Calculated properties

With RPBE on r²SCAN+rVV10 geometries, we obtain for single K adatom on a free-standing h-BN monolayer containing a single N vacancy (remark: not checked against measurements) a penetration barrier from above, relative to the landing site of 7.67 eV and an Ea for penetration of the sheet from below, from the landing site of 7.67 eV.
Calculations on one Al atom on suspended single-layer 1H-MoS2 with a vacancy cluster of one Mo plus its six nearest-neighbour S atoms (at its final position after adsorption) with r²SCAN+rVV10 yield a QTAIM charge of Al of 0.34 e, a Hirshfeld spin moment of Al of 0.04 Bohr magnetons, a total magnetic moment of 1 Bohr magnetons and a minimum Al–Mo separation of 2.97 angstrom.
Calculations on the 90° Shockley partial dislocation in cubic InAs (indium(III) arsenide) in F-43m (Burgers vector 1/6⟨112⟩, line along ⟨110⟩, glide plane (111), core structure: glide set, with the double-period reconstruction, dipole array with cores 21 Å apart) with HSE06 on r²SCAN geometries (remark: this method missed its lab check) yield a HOMO position above bulk Ev, both cores considered, bulk bandgap 0.36 eV of 0.25 eV and an E_LUMO − E_VBM(bulk), lowest over both cores (bulk Eg = 0.36 eV) of 0.54 eV.
With PBEsol (partly with r²SCAN force constants) + T-matrix, we obtain for Y substituting for Mg (Y(Mg)) in MgO (magnesia) (net charge +1 e) (remark: not checked against measurements; the defect's scattering is probably a little low; a weak resonance can come from the cell's size) a resonance frequency for phonon scattering of 5.0 THz.
Calculations on aqueous HO2⁻ (singlet, protonated at O; ligand, in any protonation state: peroxide) with ωB97M-V/SMD//B3LYP-D4 with 12 explicit outer waters yield a mean total outer-water charge ⟨Q_IAO⟩ of -0.39 e.
With ωB97M-V//ωB97X-D3(BJ), we obtain for the gas-phase ion-pair formation e⁻ + AlCl2(NMe2) → AlCl(NMe2)⁺ + Cl⁻ + e⁻ (remark: not checked against measurements) a thermochemical threshold at 0 K of 8.60 eV.
Calculations on C interstitial at the (112) CTB in cubic Ta (tantalum metal) in Im-3m (laterally displaced from the ideal structure) with PBEsol on r²SCAN geometries (remark: not checked against measurements; may be too low, as whole planes slid; may not be converged with the cell's size) yield a segregation energy at the lowest-energy site in the fault (negative = bound) of -0.549 eV.
Calculations on the gas-phase reaction TaF2(OH)3 → TaF(OH)3 + F with r²SCAN-D4//PBE0-D3(BJ) yield an enthalpy of bond dissociation at 298 K of 597.9 kJ/mol.
Calculations on interstitial Fe (Fe(i)) in GaN (gallium(III) nitride) (charge +3, spin 5/2, about C3v symmetry, nucleus: Ga with 4 N at 1.88 to 2.06 Å and 1 Fe at 2.54 Å, 2.54 Å from the atom with the most spin, mean of 3 alike) with HSE06 (remark: the sign means little, as η is near 1) yield a ⁶⁹Ga nuclear quadrupole coupling eQV_zz/h of -43.6 MHz and a nuclear quadrupole coupling asymmetry η of 0.91.
With r²SCAN+rVV10, we obtain for one NH3 molecule in amorphous Si42C10O64 cell representing H-free SiOC with 9 at.% C (at rest in the deepest energy well of a single cell, centered 2.19 Å from the closest atom of the undisturbed matrix, with a closest contact of 1.98 Å between N and Si) (remark: the glass is a bond-switching model; for the intact gas, which may also react with the glass) a 7th highest harmonic frequency from the guest-only partial Hessian of 840 1/cm, a 8th highest harmonic frequency from the guest-only partial Hessian of 760 1/cm, a 9th highest harmonic frequency from the guest-only partial Hessian of 390 1/cm, a 10th highest harmonic frequency from the guest-only partial Hessian of 300 1/cm, a 11th highest harmonic frequency from the guest-only partial Hessian of 190 1/cm and a 12th highest harmonic frequency from the guest-only partial Hessian of 140 1/cm.
Calculations on Sr on Al's site in alpha-Al2O3 in R-3c (with the pure elements as reservoirs) with rev-vdW-DF2 with HSE06 band edges (remark: not converged with the cell's size; not checked against measurements) yield a defect formation energy with EF halfway between the VBM and CBM of 4.61 eV and a thermodynamically stable charge state at EF = E_VBM + Eg/2 of -1 e.
Calculations on gaseous NH2OH⁺ (doublet, cation of: hydroxylamine) with ωB97X-D3(BJ) yield a Hirshfeld group charge of OH of 0.35 e, a Hirshfeld group charge of NH2 of 0.65 e, a Hirshfeld group spin population ρ_spin(OH) of 0.37 and a Hirshfeld group spin population ρ_spin(NH2) of 0.63.
With RPBE on rescaled PBEsol geometries, we obtain for a freestanding 2.4-nm-thick (110)-oriented thin film of cubic CoAl (cobalt aluminide) in Pm-3m (12 ML, T = 300 K, I ∥ [1-10]) (remark: not checked against measurements) a ballistic conductance per unit width G/W of 11.2 G₀/nm, a ballistic conductance normalised to cross-sectional area of 0.356 ×10¹⁵ S/m², a ballistic conductance per unit area normalised by its bulk value of 0.851 and an electrical conductivity normalized to the bulk value for the same constant relaxation time of 0.683.
Calculations on wz-GaN with a cation-site Sc concentration of 25% ((0001)-oriented film at +2% epitaxial strain, biaxial, one Ga36Sc12N48 special quasirandom structure, uniform switching through the hexagonal layered (h-BN-type) phase) with r²SCAN+rVV10 (remark: not checked against measurements) yield a ferroelectric switching barrier of 282.1 meV per formula unit and a ΔE(reversed − initial), same dopant site occupancy of 2.6 meV per formula unit.
Calculations on the gas-phase dissociative ionization e⁻ + InCl(OEt) → In(OEt)⁺ + Cl + 2 e⁻ with ωB97M-V//ωB97X-D3(BJ) (remark: not checked against measurements) yield a thermochemical threshold at 0 K of 10.22 eV.
Calculations on randomly placed interstitial N atoms in CuAl2 in I4/mcm (6.2 per 100 lattice sites) with GGA-PBEsol yield a typical N–N nearest-neighbor distance of 4.70 angstrom, a typical interatomic distance from nitrogen to the closest copper atom of 3.09 angstrom, a typical interatomic distance from nitrogen to the closest aluminum atom of 1.88 angstrom, a typical Cu–Cu nearest-neighbor distance of 2.38 angstrom, a typical interatomic distance from copper to the closest aluminum atom of 2.52 angstrom and a typical Al–Al nearest-neighbor distance of 2.71 angstrom.
With scalar-relativistic r²SCAN, we obtain for the He–Pt pair (neutral atoms, isolated) (lowest-energy state found, separate α and β spatial orbitals) a net number of unpaired spins at a separation of 0.1 Å of 0.00, a net number of unpaired spins at a separation of 0.125 Å of 0.00, a net number of unpaired spins at a separation of 0.15 Å of 0.00, a net number of unpaired spins at a separation of 0.2 Å of 0.00, a net number of unpaired spins at a separation of 0.25 Å of 0.00 and a net number of unpaired spins at a separation of 0.3 Å of 0.00.
With r²SCAN, we obtain for a Zn atom (bonded to 4 O; 3.45 Å from the defect) at an O vacancy holding one H (charge +1; as H on metal; the missing O was bonded to 2 Ga and 1 Zn; nearest metals Ga at 1.8 Å, Zn at 1.9 Å, Zn at 2.5 Å, Ga at 3.2 Å and Zn at 3.6 Å) in amorphous gallium zinc oxide with an atomic Ga:Zn ratio of 1:2 (remark: such values missed their lab check; a learned potential made the glass; includes a lasting rearrangement of the glass) a ⁶⁷Zn quadrupole coupling constant (C_Q) of -17.6 MHz and an asymmetry parameter of the nuclear quadrupole interaction of 0.51.
Calculations on gaseous Mo(OSiH2OSiH2Cl)Cl4 with ωB97X-D3(BJ) yield a magnitude of the dipole moment of 3.19 D.
Calculations on the reaction SiH2Cl* → SiH2* + Cl* on Cu(111) with harmonic transition-state theory on RPBE//rev-vdW-DF2 yield a log10(k1/s⁻¹), forward step, T = 200 °C of 7.2, a log10(k1/s⁻¹), forward step, T = 300 °C of 8.1, a log10(k1/s⁻¹), forward step, T = 400 °C of 8.7 and a base-10 logarithm of the per-site reverse rate constant in s⁻¹ at 300 °C and unit coverages of 10.3.
With r²SCAN+rVV10, we obtain for the etch step *Al + *NH2 + HCl(g) → *Al-Cl + NH3(g) (HCl turning NH2 into NH3) on AlN(10-10), with one NH2 on each top Al and one H on each top N (0.93 nm² cell) a computed Eg of the thin slab before reaction, surface states included of 4.14 eV and a computed gap between the highest occupied and lowest unoccupied levels of the thin slab, surface states included, after the step and loss of any gaseous product of 4.07 eV.
With PBE0-D3(BJ)//ωB97X-D3(BJ), we obtain for the gas-phase dissociation TiF2Cl2 → TiF2Cl + Cl (remark: not checked against measurements) a BDE at 0 K of 3.91 eV.
Calculations on (ethylcyclopentadienyl)(pyrrolyl)ruthenium adsorbed on a full inhibitor layer of butanethiol (bound by BuSH → C4H9S* + ½ H2; 5.7 per nm²), less one molecule per cell, on bare Ru(0001) (1.57 nm² cell, gas at 10 Pa) with transition-state theory on r²SCAN+rVV10 (remark: not checked against measurements; with estimated vibrations) yield a log10 θ_mol,eq (fractional, non-reactive) at 250 °C of -8.7.
Calculations on polar orthorhombic (Pca21) ZrO2 with Ca on 3.12% of the cation sites and compensating vacancies on 1.56% of the O sites (clamped to the polar phase's (111) plane at +1% biaxial strain, in its own lowest orientation, one quasi-random Zr31CaO63 cell) with HSE06 on r²SCAN+rVV10 geometries (remark: not checked against measurements) yield a computed band-gap energy (counting any defect levels) of 5.01 eV.
With HSE06 on r²SCAN geometries, we obtain for a Zn atom (neighbours O at 1.89, 2.06, 2.17 and 2.19 Å; nearest metal Zn at 2.96 Å; 4.45 Å from the defect) at an O vacancy (charge +1; the missing O was bonded to 3 In and 1 Ga; nearest metals In at 1.5 Å, In at 2.1 Å, In at 2.4 Å, Ga at 2.8 Å and In at 3.6 Å) in amorphous InGaZnO4 (cooled at 270 K/ps) (remark: a learned potential made the glass; this form is never the stable one in HSE06) a spin-up minus spin-down s-electron count in the atomic PAW sphere of 0.004 electrons, an atomic p spin population (PAW sphere) of 0.002 electrons and a d-projected spin population within the atomic PAW sphere of 0.001 electrons.
Calculations on gaseous Rh(C2H4)2(acac) (10 Pa in 100 Pa of N2, acac: acetylacetonate) with unimolecular rate theory on CCSD(T)//PBE0-D3(BJ) (remark: the same calculation in ωB97M-V missed its lab check on main-group rates) yield a log10(k_max / s⁻¹) for total one-step unimolecular decomposition at 100 °C, with k_max an upper bound of -6.5, a log10(k_max / s⁻¹) for total one-step unimolecular decomposition at 200 °C, with k_max an upper bound of -1.0, a log10(k_max / s⁻¹) for total one-step unimolecular decomposition at 300 °C, with k_max an upper bound of 2.5, a log10(k_max / s⁻¹) for total one-step unimolecular decomposition at 400 °C, with k_max an upper bound of 4.9 and a lower bound on the temperature at which the total one-step unimolecular decomposition rate reaches 0.01 s⁻¹ of 180 °C.
Calculations on the reaction O-H* + RuCpEt(CO)2 → O-RuEt(CO)2* + CpH (RuCpEt(CO)2 = dicarbonyl(cyclopentadienyl)(ethyl)ruthenium) at a full inhibitor layer of (dimethylamino)trimethylsilane (bound by SiMe3(NMe2) + H* → SiC3H9* + C2H7N; 2.8 per nm²) on amorphous SiO2 with 4.1 OH per nm² (1.45 nm² cell, gas at 10 Pa) with transition-state theory on ωB97M-V//r²SCAN+rVV10 (remark: not checked against measurements; one patch of a glass that a learned potential made; the separated products may be too high; the slab has a lower form; with estimated vibrations) yield an Arrhenius activation energy for desorption of the gaseous product at 250 °C of 0.82 eV and a common logarithm of k_des in s⁻¹ for the volatile product at 250 °C of 8.6.
Calculations on electron attachment to an isolated MoF2(OH) molecule with dissociation into neutral MoF2 and the OH⁻ anion with r²SCAN-D4//ωB97X-D3(BJ) (remark: not checked against measurements) yield a thermochemical threshold at 0 K of 2.79 eV.
Calculations on the gas-phase reaction Ni(tfac)2 → Ni(tfac) + tfac (tfac: trifluoroacetylacetonato) with a collision-limit estimate on r²SCAN-D4//PBE0-D3(BJ) (remark: not checked against measurements; a ground state's spin is unsure) yield a log10 of the upper limit to the high-pressure-limit rate constant (s⁻¹) at 200 °C of -22.0, a log10 of the upper limit to the high-pressure-limit rate constant (s⁻¹) at 300 °C of -14.3 and a log10 of the upper limit to the high-pressure-limit rate constant (s⁻¹) at 400 °C of -8.9.
With B2GP-PLYP-D3(BJ)//ωB97X-D3(BJ), we obtain for the gas-phase dissociative electron attachment e⁻ + (SiMe2OMe)2O → CH3OSi(CH3)2OSi(CH3)2OCH2⁻ (rearranged) + H (parent molecule: 1,3-dimethoxytetramethyldisiloxane) (remark: not checked against measurements) a thermochemical threshold at 0 K of 2.62 eV.
With r²SCAN, we obtain for c-Ge (Fd-3m) at a substitutional B doping level of 3.4×10²⁰ cm⁻³ (atomic fraction 0.781%) (periodic neutral impurities, r2SCAN lattice of the undoped host, spin-orbit coupling neglected, conduction band minimum taken at the L point) (remark: the same calculation in HSE06 missed its lab check) an optical band gap widening of 0.404 eV, a m*h,opt of 0.269 mₑ and a bare free-carrier plasmon energy of 1.32 eV.
With r²SCAN+rVV10 on rev-vdW-DF2 geometries, we obtain for an ordered monolayer of the carboxylic acid C19H38O2 (R-COOH → RCOO* + ½ H2, R = octadecyl) on bare W(110) (remark: not checked against measurements; a small difference, which magnifies errors; at one density or more, a carboxylate has bent over, and binds through its carbon too) a ΔE_rxn per additional molecule for a coverage change from 3.54 to 4.04 nm⁻² (exothermic if negative) of -2.5 eV.